First-principles data

Crystal & Case & Functional & Remark & Result \\
\hline
bare Ru(0001) & bis(ethylcyclopentadienyl)ruthenium adsorbed on a full inhibitor layer of methanesulfonic acid (bound by MeSO3H → CH3SO3* + ½ H2; 5.7 per nm²), 1.57 nm² cell & transition-state theory on rev-vdW-DF2//r²SCAN+rVV10 & not checked against measurements; the reference layer relaxed to a lower form; with estimated vibrations & activation energy for molecular desorption from the Arrhenius equation at 250 °C 0.57 eV; log10 of the molecular desorption rate constant in s⁻¹ at 150 °C 11.4; log10 of the molecular desorption rate constant in s⁻¹ at 250 °C 12.8 \\
methyl-terminated amorphous SiO$_2$ with residual OH (2.8 Si-CH$_3$ and 1.4 OH per nm²), a model of SiOCH & benzotriazole adsorbed, 1.45 nm² cell & transition-state theory on optB88-vdW//r²SCAN+rVV10 & not checked against measurements; one patch of a glass that a learned potential made; the slab may have a lower form & activation energy for molecular desorption from the Arrhenius equation at 250 °C 0.95 eV; log10 of the molecular desorption rate constant in s⁻¹ at 150 °C 6.3; log10 of the molecular desorption rate constant in s⁻¹ at 250 °C 8.5; log10 of the molecular desorption rate constant in s⁻¹ at 350 °C 10.0; log10 of the molecular desorption rate constant in s⁻¹ at 450 °C 11.0 \\
amorphous Al2O3 with 7.2 OH per nm² & MoCl5 adsorbed on a full inhibitor layer of phenol (bound by phenol + OH* → C6H5O* + H2O; 3.6 per nm²), 1.11 nm² cell & transition-state theory on r²SCAN+rVV10 & not checked against measurements; one patch of a glass that a learned potential made; the slab has a lower form; with estimated vibrations & activation energy for molecular desorption from the Arrhenius equation at 400 °C 0.54 eV; log₁₀ of the Arrhenius prefactor for desorption of the intact molecule, in s⁻¹, at 400 °C 16.5; log10 of the molecular desorption rate constant in s⁻¹ at 250 °C 11.3; log10 of the molecular desorption rate constant in s⁻¹ at 400 °C 12.5; log10 of the molecular desorption rate constant in s⁻¹ at 550 °C 13.2 \\
amorphous Si3N4 with 4.3 NH2 and 4.3 NH per nm² & RuO4 adsorbed on a full inhibitor layer of acetylacetone (enol) (bound by Hacac + NH2* → C5H7O2* + NH3; 3.4 per nm²), less one molecule per cell,, 1.16 nm² cell & transition-state theory on r²SCAN+rVV10 & not checked against measurements; one patch of a glass that a learned potential made; the slab has a lower form; with estimated vibrations & activation energy for molecular desorption from the Arrhenius equation at 250 °C 0.51 eV; log₁₀ of the Arrhenius prefactor for desorption of the intact molecule, in s⁻¹, at 250 °C 15.4; log10 of the molecular desorption rate constant in s⁻¹ at 150 °C 9.2; log10 of the molecular desorption rate constant in s⁻¹ at 250 °C 10.4; log10 of the molecular desorption rate constant in s⁻¹ at 350 °C 11.2 \\